DFT results

compound & case & functional & remark & highest harmonic frequency from a partial Hessian of the defect atoms only [1/cm] & avg. Bader charge per atom of that O [e] \\
\hline
one added water molecule (whole or as two hydroxyls) in amorphous In-Ga-Zn oxide (In:Ga:Zn = 1:2:1) & charge 0, as two hydroxyls, with O bonded to Zn at 2.02 Å, Ga at 2.05 Å, Ga at 2.05 Å, and O bonded to Zn at 2.03 Å, In at 2.12 Å & DFT-r2SCAN & a learned potential made the glass & 3724 & -1.27 \\
one added water molecule (whole or as two hydroxyls) in amorphous In-Zn oxide (In:Zn = 1:2) & charge 0, as two hydroxyls, with O bonded to Zn at 1.99 Å, In at 2.18 Å, In at 2.36 Å, and O bonded to In at 2.20 Å, In at 2.21 Å, Zn at 2.46 Å & DFT-r2SCAN & a learned potential made the glass & 3668 & -1.28 \\